monoclinic Hg1 Mg5 S1 Se3 Te2 (space group Cm, monoclinic)
functional: DFT-PBE
remark: doubtful: it includes the strain energy of another functional's geometry
excess enthalpy over a mechanical mixture of Cm Mg$_{5}$HgSTe$_{5}$ and Cm Mg$_{5}$HgSSe$_{5}$: 21.13 meV atom⁻¹